First-principles data

tetragonal Ca2Cu3ZnGe4 (space group P-4m2, tetragonal), Vac_{Cu}[0] (5-fold site), supercell size: 30 atoms, reference: pure elements by HSE06 hybrid DFT (remark: doubtful: it includes the strain energy of another functional's geometry) → formation enthalpy 0.81 eV
Sr2Au3Zn4Sn (space group P-4m2), neutral Au vacancy (4-fold site), 30-atom cell, from the pure elements by r2SCAN+D3(BJ)+SOC (remark: doubtful: it includes the strain energy of another functional's geometry) → formation enthalpy 1.19 eV
orthorhombic AuAgCu2 (space group Pmmm, orthorhombic) by HSE06 hybrid DFT (remark: doubtful: it includes the strain energy of another functional's geometry) → ΔE_f -0.01 eV per atom
tetragonal Ca2RhIr3Sn4 (space group P-4m2, tetragonal), Vac_{Sn}[0] (site 1 of 3), 30 atoms per supercell by r2SCAN meta-GGA → average displacement of first-nearest-neighbor atoms away from the defect site 0.039 Å, maximum host-atom displacement Δr_max 0.163 Å